Calculated properties

Q: What does r²SCAN give for cubic lithium magnesium germanide LiMgGe in F-43m, No. 216?
A: The ω_p,mid/ω_p,max (principal values) is 1.

Q: What does r²SCAN give for Na2RhSb in F-43m?
A: The ω_p,mid/ω_p,max (principal values) is 1, the mean interband contribution to Im ε between 800 and 2500 nm is 10.1, the spectrally averaged (700–1350 nm) volume-normalised absorption of a small nanosphere in water is 10.5 μm² per μm³ and the spectrally averaged (400–700 nm) volume-normalised absorption of a small nanosphere in water is 31.7 μm² per μm³.

Task: estimate the r²SCAN result for hexagonal intermetallic SrCaPb in P6_3/mmc, No. 194 (remark: only rough, in a semimetal).
Answer: ω_p,mid/ω_p,max (principal values) 0.80

Task: estimate the r²SCAN result for cubic beryllium aluminum boride BeAlB in F-43m, No. 216 (remark: only rough, in a semimetal).
Answer: ω_p,mid/ω_p,max (principal values) 1